Task: estimate the LDA result for the (001) surface plane of CoFe2Ni [Cmcm] (d_slab = 4.1 Å).
Answer: electronic density of states near the Fermi level (within about 0.2 eV) 1.004 states/eV per atom, spin polarisation in the vicinity of the Fermi level -62.14 % and largest local spin magnetic moment μ_spin 2.800 μ_B

Q: What does r2SCAN give for the (001) surface plane of elemental potassium (K) [Im-3m] (d_slab = 5.2 Å) (remark: doubtful)?
A: The electronic density of states near the Fermi level (within about 0.2 eV) is 0.805 states/eV per atom.

Task: estimate the LDA result for the (11-20) surface plane of C2NbTa [P-6m2] (d_slab = 7.4 Å).
Answer: electronic density of states near the Fermi level (within about 0.2 eV) 0.539 states/eV per atom

Task: estimate the PBE result for the (100) surface plane of GeSiTi [C2/c] (d_slab = 4.2 Å).
Answer: electronic density of states near the Fermi level (within about 0.2 eV) 0.673 states/eV per atom

Q: What does LDA give for the (0001) surface plane of hcp elemental lead (d_slab = 8.8 Å)?
A: The electronic density of states near the Fermi level (within about 0.2 eV) is 0.911 states/eV per atom.

Task: estimate the WC result for a film with its surfaces parallel to the (111) planes of Pt3Ti (thickness ≈ 9 Å, Ni substituted for the outermost Pt).
Answer: electronic density of states near the Fermi level (within about 0.2 eV) 0.614 states/eV per atom

Task: estimate the optB88-vdW result for the (110) surface of In [Im-3m] (8.1 Å film) (remark: doubtful).
Answer: electronic density of states near the Fermi level (within about 0.2 eV) 0.574 states/eV per atom

Task: estimate the r2SCAN+D3(BJ) result for the (11-20) surface plane of CaGeSi [R3m] (d_slab = 7.8 Å).
Answer: electronic density of states near the Fermi level (within about 0.2 eV) 0.369 states/eV per atom

Q: What does PBEsol give for Co2Mn [P-3m1]?
A: The electronic density of states near the Fermi level (within about 0.2 eV) is 1.536 states/eV per atom and the avg. Fermi velocity vF is 2.864 10⁵ m/s.

Q: What does PBE give for NiAs-type molybdenum mononitride [P63/mmc]?
A: The electronic density of states near the Fermi level (within about 0.2 eV) is 0.798 states/eV per atom and the avg. Fermi velocity vF is 3.645 10⁵ m/s.

Task: estimate the LDA (VWN) result for the (001) surface plane of Mo2W [Fmmm] (d_slab = 20.0 Å).
Answer: electronic density of states near the Fermi level (within about 0.2 eV) 0.730 states/eV per atom

Task: estimate the PW91 result for the (010) surface plane of Ba2BiIn [Amm2] (d_slab = 10.6 Å).
Answer: electronic density of states near the Fermi level (within about 0.2 eV) 1.013 states/eV per atom

Task: estimate the PBE+SOC result for 4H-metallic silver [P63/mmc].
Answer: electronic density of states near the Fermi level (within about 0.2 eV) 0.274 states/eV per atom and avg. Fermi velocity vF 13.57 10⁵ m/s

Task: estimate the RPBE result for the (100) surface of TiPtSi2 [Pmn21] (8.0 Å film).
Answer: electronic density of states near the Fermi level (within about 0.2 eV) 0.483 states/eV per atom

Task: estimate the PBE result for the (0001) surface plane of GaRu3 [P63/mmc] (d_slab = 8.7 Å).
Answer: electronic density of states near the Fermi level (within about 0.2 eV) 1.360 states/eV per atom, spin polarisation in the vicinity of the Fermi level 4.31 % and largest local spin magnetic moment μ_spin 0.334 μ_B

Task: estimate the PBE result for the (110) surface of MnFeNi2 [P4/mmm] (3.7 Å film).
Answer: electronic density of states near the Fermi level (within about 0.2 eV) 0.978 states/eV per atom, spin polarisation in the vicinity of the Fermi level -53.87 % and largest local spin magnetic moment μ_spin 3.820 μ_B